{"compound": "Ba2TlBi", "space_group": "#38", "method": "r²SCAN", "formation energy [eV per atom]": -0.83}
{"compound": "BaPdHfS3", "space_group": "#40", "method": "r²SCAN", "formation energy [eV per atom]": -1.71}
{"compound": "Fe2OsIr", "space_group": "#225", "method": "r²SCAN", "formation energy [eV per atom]": -0.02}
{"compound": "Y3ZnC", "space_group": "#63", "method": "r²SCAN", "formation energy [eV per atom]": -0.36}